Calculated properties

When Y₄SbO₄I (#12) is calculated with r2SCAN meta-GGA, the density is 5.69 g/cm^3, the energy relative to competing phases is 37 meV/atom, the cohesive energy per atom is 6.25 eV atom⁻¹ and the total density of states (TDOS) at E_F is 0.16 per eV per atom.
We ran the RPA on the bulk modulus (on r2SCAN's orbitals) on W₄TaC₅ (#38) and found that its B_RPA is 379 GPa.
We ran r2SCAN+rVV10 on Sc₂ZnSe₄ spinel and found that its atomic volume is 23.5 Å3/atom.
When the (101̄0) surface plane of MnHf₅Sb₃ (#193) is calculated with r2SCAN meta-GGA, the specific surface energy is 1.05 J/m2.
We ran HSE06 hybrid DFT on Ir₆Ba₇O₁₉ (#12) and found that its calculated E_gap is 1.09 eV.
We ran r2SCAN meta-GGA on Cu₃Ni₃Te (#143) and found that its ΔH_f is 0.07 eV atom⁻¹.
When V₂ZrO₅ (#14) is calculated with r2SCAN+U+rVV10, the ΔH_f is -2.99 eV atom⁻¹.
When Mn₈Co₄Mg₃LiS₁₆ (#115) is calculated with r2SCAN meta-GGA, the atomic volume is 20.6 Å3/atom.